Computed values

C10H8AgCuN5O8 [P-1] | r2SCAN+rVV10 shifted to the HSE06 gap | n (λ = 589 nm, E at 34° to c) 1.66 | index of refraction at 589 nm along a principal axis tilted 18° from a 1.84 | n(589 nm) at 46° from the b axis 1.98
B3 Fr1 H8 [Cmcm] | r2SCAN+rVV10 shifted to the HSE06 gap | refractive index n along [100] at λ = 589 nm 1.63 | n (E ∥ b, λ = 589 nm) 1.67 | index of refraction for c-polarized light (589 nm) 1.70
sodium copper gallium selenide NaCuGa2Se4 [I-4] | r2SCAN shifted to the HSE06 gap | refractive index perpendicular to the c axis at 589 nm 2.94 | index of refraction for c-polarized light (589 nm) 2.78
cadmium zinc oxide CdZn2O3 [Cc] | r2SCAN shifted to the HSE06 gap | n (λ = 589 nm, E at 28° to c) 2.29 | index of refraction at 589 nm along a principal axis tilted 47° from a 2.29 | n (E ∥ b, λ = 589 nm) 2.30
barium hafnium bromide BaHfBr6 [C2/m] | r2SCAN+rVV10 shifted to the HSE06 gap | n (E ∥ b, λ = 589 nm) 1.99 | refractive index at 589 nm approximately along c* 2.01 | index of refraction at 589 nm along a principal axis tilted 7° from a 2.05
lead scandium sulfide PbSc2S4 [Pnma] | r2SCAN shifted to the HSE06 gap | refractive index n along [100] at λ = 589 nm 3.06 | n (E ∥ b, λ = 589 nm) 3.09 | index of refraction for c-polarized light (589 nm) 3.12
C13H11Cl2CuN3OS [P-1] | r2SCAN+rVV10 shifted to the HSE06 gap | refractive index at 589 nm for light polarized almost perpendicular to the bc plane 1.75 | n(589 nm) at 33° from the b axis 2.01 | n (λ = 589 nm, E at 51° to c) 2.08
Hg1 Np1 O8 P2 [C2/m] | r2SCAN shifted to the HSE06 gap | n (E ∥ b, λ = 589 nm) 1.69 | index of refraction for c-polarized light (589 nm) 1.71 | refractive index at 589 nm normal to the bc plane 1.76
Mg14CoAlO16 [Pmmm] | r2SCAN+U shifted to the HSE06 gap | refractive index n along [100] at λ = 589 nm 1.78 | n (E ∥ b, λ = 589 nm) 1.77 | index of refraction for c-polarized light (589 nm) 1.76
PbS [Pnma] | r2SCAN shifted to the HSE06 gap with spin–orbit coupling | refractive index n along [100] at λ = 589 nm 3.99 | n (E ∥ b, λ = 589 nm) 4.76 | index of refraction for c-polarized light (589 nm) 4.48 [measured: PbS (Fm-3m): refractive index 3.91 (average index), refractive index 4.2 (mean over infrared transmission region)]
cesium scandium gallium sulfide Cs2ScGaS4 [Fddd] | r2SCAN+rVV10 shifted to the HSE06 gap | refractive index n along [100] at λ = 589 nm 2.12 | n (E ∥ b, λ = 589 nm) 2.02 | index of refraction for c-polarized light (589 nm) 1.99
C8H12Cl3N5Os [C2/c] | r2SCAN+rVV10 shifted to the HSE06 gap | n (λ = 589 nm, E at 34° to c) 1.86 | n (E ∥ b, λ = 589 nm) 1.88 | index of refraction at 589 nm along a principal axis tilted 28° from a 1.90
lead uranium chloride PbUCl6 [P-31c] | r2SCAN+U shifted to the HSE06 gap | refractive index perpendicular to the c axis at 589 nm 1.90 | index of refraction for c-polarized light (589 nm) 1.92
Bi1 Gd1 I2 O2 [P4mm] | r2SCAN+rVV10 shifted to the HSE06 gap | refractive index perpendicular to the c axis at 589 nm 2.62 | index of refraction for c-polarized light (589 nm) 2.42
Ba4Mn3CmO12 [C2/m] | r2SCAN+U shifted to the HSE06 gap | n (E ∥ b, λ = 589 nm) 2.44 | index of refraction at 589 nm along a principal axis tilted 34° from a 2.49 | n (λ = 589 nm, E at 54° to c) 2.74
NaTlAl2Cl8 [R-3] | r2SCAN+rVV10 shifted to the HSE06 gap | refractive index perpendicular to the c axis at 589 nm 1.75 | index of refraction for c-polarized light (589 nm) 1.74